With r²SCAN+rVV10//rev-vdW-DF2, we obtain for the reaction Ru(acac)2(CO)2(g) + 3 HCHO(g) → Ru(s) + 3 C2H2(g) + 9 CO(g) + 7 H2(g) (acac: acetylacetonate) (remark: this method missed its lab check, putting depositions too far uphill) a ΔE_elec of reaction of 18.33 eV, a Gibbs reaction energy at 200 °C, all gases at 1 bar each of 6.02 eV, a Gibbs reaction energy at 300 °C, all gases at 1 bar each of 3.88 eV and a Gibbs reaction energy at 400 °C, all gases at 1 bar each of 1.74 eV.

With HSE06 on r²SCAN geometries, we obtain for a Zn atom (bonded to 4 O; 2.79 Å from the defect) at interstitial H (charge +1; as a hydroxyl; nearest metals Zn at 2.4 Å, Zn at 2.5 Å, In at 2.7 Å, Ga at 2.7 Å and Zn at 2.8 Å) in a-InGaZnO₄ cooled at a rate of 3 × 10¹² K/s (remark: such values missed their lab check; a learned potential made the glass; includes a lasting rearrangement of the glass) a zinc-67 quadrupolar coupling C_Q of -15.6 MHz.

With rev-vdW-DF2//PBE0-D3(BJ), we obtain for the gas-phase reaction CH3CHCH2 → CH2CH + CH3 (remark: not checked against measurements) a ΔH_r(T = 298 K) of 417.4 kJ mol⁻¹.

Calculations on the reaction Al(C2H5)3* + ScCp2Cl* → Al(C2H5)3Cl* + ScCp2* on Al/Sc-terminated Al3Sc(111) with r²SCAN+rVV10//rev-vdW-DF2 (remark: the same calculation in rev-vdW-DF2 missed its lab check) yield an activation energy E_a (reference: reactants adsorbed separately) of 0.87 eV.

Calculations on the reaction MoO2Cl2 → MoO2Cl* + Cl* on hydroxylated m-ZrO₂(1̄11) slab carrying 4.5 bridging OH per nm² (at a gas pressure of 10 Pa, in a 1.33 nm² simulation cell) with transition-state theory on ωB97M-V//r²SCAN+rVV10 (remark: r2SCAN+rVV10 missed its lab check on sticking probabilities; includes a rearrangement of the surface; other bonds change too; with estimated vibrations) yield a log10 of the forward rate constant from the adsorbed state (s⁻¹) at 250 °C of 7.0.

With ωB97M-V//ωB97X-D3(BJ), we obtain for gaseous CdF2 (name: cadmium difluoride) a F 2p character of the vertically ionized orbital of 94 %, a Cd 4d character of the vertically ionized orbital of 5 % and a r_rms of the orbital vacated on vertical ionisation of 2.0 Å.

With PBE0-D3(BJ)//ωB97X-D3(BJ), we obtain for gaseous CoH2F (name: fluorodihydridocobalt) (remark: not checked against measurements; a ground state's spin is unsure; a species has a lower, rearranged form; a structure keeps a stray imaginary mode) an adiabatic electron affinity EA_ad of 3.30 eV.

With B3LYP-D4/C-PCM, we obtain for the third transition state in the aqueous cleavage of the Si-O bond of Si(OSiH3)(OH)2-OSiH3 (a cluster model of SiO2) by acid hydrolysis with H3O⁺ (3 further explicit waters, etchant at 1 mol/L, associative path; at this point: Si-O breaks and H transfer) a Si–O_LG distance (LG: leaving group) of 1.970 Å and an unsigned wavenumber of the imaginary mode of 465 cm^-1.

With HSE06 on r²SCAN geometries, we obtain for an O atom (bonded to 1 In, 1 Ga and 1 Zn; 2.72 Å from the defect) at interstitial H (charge -1; as H on metal; nearest metals Zn at 1.6 Å, Zn at 1.7 Å, Ga at 3.1 Å, In at 3.3 Å and In at 3.3 Å) in amorphous mixed oxide of indium, gallium and zinc in the atomic proportions 3:1:2 (remark: such values missed their lab check; a learned potential made the glass; usually not the lowest form at this charge) a nuclear quadrupole coupling constant C_Q of ¹⁷O of -4.89 MHz.

Calculations on the band of the symmetric Ge-H stretch of GeH3 bonded to Si (one mode per cell) at the reacting site after the step GeH4(g) → GeH3* + H* (at the two atoms of one dimer (bare Si and bare Si)) on clean Si0.75Ge0.25(001)-2×1 (2.4 nm² supercell) with PBEsol (remark: not checked against measurements; the product may have lower forms; rough, from few k-points) yield an IR intensity per cell summed over both in-plane directions of 160 km/mol.

With r²SCAN+rVV10, we obtain for a free-standing (010) film of 5 cation layers cut from antipolar orthorhombic (Pbca) Hf0.5Zr0.5O2 (indexed on a 10.0 × 5.2 × 5.1 Å cell, Hf and Zr in alternate planes, bare) (remark: not checked against measurements; the k-mesh can miss a band edge) an electron affinity from the bulk band edge for the surface with the higher vacuum level of 4.61 eV and an electron affinity measured from the bulk E_C to the lower of the two surface vacuum levels of 3.73 eV.

With LAK, we obtain for Si on Hf's site in a stack of monoclinic HfO₂(010) between Pt(111) electrodes (in monoclinic HfO₂, 3.2 Å from the outermost electrode layer at interface 1, site with 7 O nearest neighbours, areal density 9.4×10¹³ cm⁻²) (remark: one site in one model; the defect moves or rebonds away from this site; run without spin) a defect-induced gain in Bader electrons of the electrode of -0.11 and a Bader effective charge of the Si atom (negative = electrons gained) of 3.35 e.

Calculations on Cu_Ga at the Ga core of the 30° Shockley partial dislocation in gallium(III) arsenide (F4̄3m) (Burgers vector 1/6⟨112⟩, line along ⟨110⟩, glide plane (111), core structure: glide set, with its core atoms paired along the line, one defect per 16.0 Å of line) with HSE06 on r²SCAN geometries (remark: the same calculation in r2SCAN missed its lab check in Si) yield a binding energy to the dislocation (positive = attractive) at a Fermi level 0.42 eV above the VBM of 1.38 eV and a binding energy to the dislocation (positive = attractive) at a Fermi level 1.27 eV above the VBM of -0.03 eV.

Calculations on a free-standing 0.66 nm thick (100) film of CoSi (P213) (12 atomic layers, both faces Co/Si-terminated and cut 0.87 Å above the next Co/Si layer, with 5.2 N atoms/nm² adsorbed in an ordered layer on the top face) with PBEsol on rescaled r²SCAN geometries (remark: not checked against measurements) yield a surface binding energy per adsorbed N atom with respect to ½ N₂ (negative if favourable, not ZPE-corrected) of 0.04 eV.

With B2GP-PLYP-D3(BJ)//ωB97X-D3(BJ), we obtain for the gas-phase dissociation SnMe3(OiPr) → SnMe2(OiPr) + CH3 (remark: not checked against measurements) a 0 K bond dissociation energy of 2.86 eV.

With r²SCAN on r²SCAN+rVV10 geometries, we obtain for a surface N atom (bonded to H and Si, and to W of the adsorbate; accepting an H bond from N, donating an H bond to N; level with the adsorbate-free surface's top heavy atom) beside the adsorbed product of the step N-H* + W(NtBu)2(NMe2)2 → N-W(NtBu)2(NMe2)* + HNMe2 on β-Si₃N₄(0001) surface with 6.0 NH₂ and 6.0 NH groups per nm² (adsorbed at a surface density of 0.67 × 10¹⁴ per cm²) (remark: the product may have lower forms) a N Bader charge (ground state) of -1.73 e and a Bader charge of N with the core hole (hole charge included) of -1.45 e.

With rev-vdW-DF2, we obtain for B substituting for one Mo atom 0.7 Å beneath the stepped Mo(321) surface (remark: this method missed its lab check on pure metals) an energy change on replacing one molybdenum atom with boron drawn from gaseous BH₃ less 3/2 H₂, the removed atom going to solid molybdenum of -0.47 eV and an E_seg (vs. equivalent site 4.0 Å deep, negative when this site is preferred) of -1.36 eV.

With PBE0-D3(BJ) on r²SCAN+rVV10 geometries, we obtain for the reaction Si-C + H2 → Si-H + H-C of one molecule with one Si-C bond in hybrid organosilica glass (SiCOH) with CH₂ substituted for one in four bridging oxygens (simulation cell Si₃₂C₁₆O₄₈H₃₂) (at a typical Si–C linkage of 1.86 Å, target Si bonded to 2 O and 2 C, leaving C to 2 H and 2 Si, with Si–C–X angles of 107°, 110° and 115°) (remark: the same calculation in r2SCAN+rVV10 missed its lab check on reaction energies; the glass is a bond-switching model) an energy of reaction from the separated gas molecule and glass, negative when energetically favored of 0.84 eV.

Calculations on the reaction Zr(NH2)2* + F* + NH3(g) → Zr(NH2)3* + HF(g) at a top Zr atom (originally bonded to 6 F) on (100) surface of β-ZrF₄ (surface unit cell of 1.54 nm²) with rev-vdW-DF2//r²SCAN+rVV10 (remark: not checked against measurements; a state may be metastable) yield a ΔE_uptake of the ligand of 0.99 eV.

Calculations on Y₄PtGa₁₂ (Im3̄m) (after r2SCAN structural relaxation) with PBEsol yield an average Fermi velocity of 6.60 ×10⁵ m/s.

With r²SCAN+rVV10, we obtain for barium-doped ZrO₂ in the polar Pca2_1 phase, Ba on 3.12% of cation sites with compensating V_O on 1.56% of O sites ((001) film, -1% epitaxial strain, one Zr₃₁BaO₆₃ SQS supercell) a ρ of 6.108 g/cc and an effective phonon frequency of the polar modes of 309 cm^-1.

With PBEsol, we obtain for the Ge_W-v_W complex in body-centered cubic wolfram (at the energy minimum of the migration path) (remark: this method missed its lab check) a P_min, lowest principal value of the elastic dipole tensor P_ij (P > 0 for expansion) of -15.6 eV, a median of the three elastic dipole tensor eigenvalues (positive when the crystal tends to expand) of -12.3 eV and a largest principal value of the elastic dipole tensor (positive for lattice expansion) of -12.3 eV.

Calculations on the gas-phase reaction TiCp(NMe2)3 → Ti(NMe2)3 + Cp with CCSD(T)//PBE0-D3(BJ) (remark: not checked against measurements) yield a bond-breaking enthalpy at 298 K of 363.8 kJ mol⁻¹.

With scalar-relativistic MP2, we obtain for the krypton–cadmium neutral-atom pair in isolation (lowest electronic state found, classical scattering, repulsive part of the potential, vs. center-of-mass energy) (remark: not checked against measurements) a transport cross-section σ_tr at E = 100 eV of 4.92 Å², a transport cross-section σ_tr at E = 300 eV of 3.10 Å², a transport cross-section σ_tr at E = 1000 eV of 1.75 Å² and a transport cross-section σ_tr at E = 3000 eV of 0.908 Å².

Calculations on gaseous TiI2 (name: titanium diiodide) with binary-encounter-Bethe (BEB) theory on Hartree-Fock orbitals with an ωB97M-V threshold (remark: not checked against measurements; Hartree-Fock's electronic state may differ from DFT's) yield a total cross section for ionization by electron impact at 10 eV of 1.17 Å², a total cross section for ionization by electron impact at 12 eV of 3.32 Å², a total cross section for ionization by electron impact at 15 eV of 6.65 Å², a total cross section for ionization by electron impact at 20 eV of 10.5 Å², a total cross section for ionization by electron impact at 30 eV of 14.2 Å² and a total cross section for ionization by electron impact at 50 eV of 15.8 Å².

With RPBE//rev-vdW-DF2, we obtain for O2 adsorbed on Rh(111) precovered with 11.9 O per nm² (1.01 nm² cell) (remark: the same calculation in rev-vdW-DF2 missed its lab check on clean surfaces; an adsorbed state may be short-lived) an adsorption energy relative to that on the clean surface (positive = destabilized) of 1.47 eV.

With ωB97M-V//ωB97X-D3(BJ), we obtain for the gas-phase dissociation TiCl4(NMe3) → TiCl3(NMe3) + Cl (remark: not checked against measurements) a 0 K bond dissociation energy of 2.77 eV.

With ωB97M-V//ωB97X-D3(BJ), we obtain for the gas-phase dissociation GaMe2(SH)⁺ → GaMe2⁺ + SH (remark: not checked against measurements) a dissociation energy D_0 of 0.75 eV.

With r²SCAN+rVV10, we obtain for the reaction HBr(g) → Br(surface) + 1/2 H2(g) on bare Cu(110) following bromine adsorption, 1.4 × 10¹⁴ cm⁻² Br added (surface unit cell of 0.72 nm²) (remark: this method missed its lab check) an average ΔE of reaction over the coverage range from zero to the present coverage of -1.83 eV.

With optB88-vdW//r²SCAN+rVV10, we obtain for the reaction MoOF4 → MoOF4* (in which the surface's Si-H bond parts) on Si(100)-(2×1), with one H on each dimer atom (1.18 nm² cell) (remark: r2SCAN+rVV10 missed its lab check on barriers; a higher saddle may lie on the way; a spin crossing wasn't calculated; an electron probably moves on adsorption; its electronic state is in doubt; the path was followed in a higher electronic state) an activation energy from the adsorbed state of 1.28 eV.

With r²SCAN + transition-state theory with a kT/h prefactor, we obtain for an O vacancy near the interface of orthorhombic Hf0.5Zr0.5O2(100) on amorphous SiO2 (5.0 Å into the amorphous SiO2 from interface 1, total charge 0, reaction: Si-Si + H2O → Si-OH + H-Si) (remark: one path at one site in one model; may include a change elsewhere in the stack; the start differs between HSE06 and r2SCAN; not checked against measurements) a lg(k_f/s⁻¹), ZPE-corrected, at 125 °C of -2.2 and a lg(k_f/s⁻¹), ZPE-corrected, at 400 °C of 4.2.

With transition-state theory on ωB97M-V//r²SCAN+rVV10, we obtain for the reaction [C2H5S2]* + MoO2Cl2 → Cl* + [C2H5S2]MoO2Cl at a full inhibitor layer of 1,2-ethanedithiol (bound by ethanedithiol + OH* → C2H5S2* + H2O; 2.7 per nm²), less one molecule per cell, on amorphous Al₂O₃ with 7.2×10¹⁴ OH/cm² (at a gas pressure of 10 Pa, in a 1.11 nm² simulation cell) (remark: not checked against measurements; one patch of a glass that a learned potential made; the slab has a lower form; with estimated vibrations) an Arrhenius activation energy referenced to the adsorbed state at 400 °C of 0.84 eV, a log10 of the forward rate constant from the adsorbed state (s⁻¹) at 400 °C of 7.1, a decadic logarithm of the reverse reaction rate constant, k in s⁻¹, at 400 °C of 8.0, a k_B T² d ln k_des/dT for the gaseous product at 400 °C of 1.07 eV, a log10 of the desorption rate constant of the gaseous product in s⁻¹ at 400 °C of 12.1 and a base-10 logarithm of the reactive sticking coefficient, 400 °C of -1.2.